Simulation summary

Calculations on the first intermediate (IM1) in the aqueous reaction of the HF2⁻ ion with Si(NH2)3-NH2 (silicon nitride cluster model, Si-N cleavage) (3 further explicit waters, etchant at 1 mol/L, associative path; at this point: adduct) with ωB97M-V/SMD//B3LYP-D4 yield a Wiberg bond index (WBI) for the Si-N bond to the departing group of 0.71, a net atomic charge of the silicon centre from intrinsic atomic orbitals of 1.77 e, an IAO charge on the leaving N of -1.01 e and a Wiberg bond index of the newly formed Si–F bond of 0.48. With ωB97M-V/SMD//B3LYP-D4, we obtain for the third transition state in the aqueous cleavage of the Si-N bond of Si(NHSiH3)2(OH)-NHSiH3 (a cluster model of silicon nitride) by HF with H3PO4 (3 further explicit waters, etchant at 1 mol/L, its parts already together, associative path; at this point: Si-F forms and 2 H transfers) a Wiberg bond index (WBI) for the Si-N bond to the departing group of 0.45, a net atomic charge of the silicon centre from intrinsic atomic orbitals of 1.78 e, an IAO charge on the leaving N of -0.92 e and a Wiberg index for the partially formed Si-F bond of 0.09. Calculations on the third intermediate in the aqueous cleavage of the Si-N bond of SiF3-NHSiH3 (a cluster model of silicon nitride) by water (helped by NH3) (3 further explicit waters, etchant at 1 mol/L, associative path; at this point: adduct) with ωB97M-V/SMD//B3LYP-D4 yield a Wiberg bond index (WBI) for the Si-N bond to the departing group of 0.44, a net atomic charge of the silicon centre from intrinsic atomic orbitals of 1.99 e, an IAO charge on the leaving N of -0.95 e and a Wiberg bond index of the newly formed Si–O bond of 0.78. Calculations on the second transition state in the aqueous cleavage of the Si-N bond of Si(NHSiH3)(OSiH3)(OH)-NHSiH3 (a cluster model of silicon oxynitride) by HF2⁻ (3 further explicit waters, etchant at 1 mol/L, associative path; at this point: 2 H transfers) with ωB97M-V/SMD//B3LYP-D4 yield a Wiberg bond index (WBI) for the Si-N bond to the departing group of 0.76, a net atomic charge of the silicon centre from intrinsic atomic orbitals of 1.82 e and an IAO charge on the leaving N of -1.18 e. Calculations on the fourth transition state in the aqueous cleavage of the Si-N bond of Si(NH2)3-NHSi(CH3)3 (a cluster model of SiCN) by water (helped by H3PO4) (3 further explicit waters, etchant at 1 mol/L, associative path; at this point: Si-O forms) with ωB97M-V/SMD//B3LYP-D4 yield a Wiberg bond index (WBI) for the Si-N bond to the departing group of 0.82, a net atomic charge of the silicon centre from intrinsic atomic orbitals of 1.75 e, an IAO charge on the leaving N of -1.18 e and a Wiberg index for the partially formed Si-O bond of 0.09. Calculations on the fourth transition state in the aqueous cleavage of the Si-N bond of Si(OSiH3)(NH2)2-NHSiH3 (a cluster model of silicon oxynitride) by water (3 further explicit waters, in pure water, associative path; at this point: Si-N breaks) with ωB97M-V/SMD//B3LYP-D4 yield a Wiberg bond index (WBI) for the Si-N bond to the departing group of 0.18, a net atomic charge of the silicon centre from intrinsic atomic orbitals of 1.78 e and an IAO charge on the leaving N of -0.97 e. With ωB97M-V/SMD//B3LYP-D4, we obtain for the fourth intermediate in the aqueous cleavage of the Si-N bond of Si(NH2)2F-NHSiH3 (a cluster model of silicon nitride) by water (3 further explicit waters, in pure water, associative path; at this point: adduct) a Wiberg bond index (WBI) for the Si-N bond to the departing group of 0.41, a net atomic charge of the silicon centre from intrinsic atomic orbitals of 1.80 e, an IAO charge on the leaving N of -0.94 e and a Wiberg bond index of the newly formed Si–O bond of 0.89. With ωB97M-V/SMD//B3LYP-D4, we obtain for the second intermediate in the aqueous cleavage of the Si-N bond of Si(NHSiH3)2(NH2)-NH2 (a cluster model of silicon nitride) by acid hydrolysis with H3O⁺ (3 further explicit waters, etchant at 1 mol/L, associative path; at this point: adduct) a Wiberg bond index (WBI) for the Si-N bond to the departing group of 0.73, a net atomic charge of the silicon centre from intrinsic atomic orbitals of 1.72 e, an IAO charge on the leaving N of -1.00 e and a Wiberg bond index of the newly formed Si–O bond of 0.49.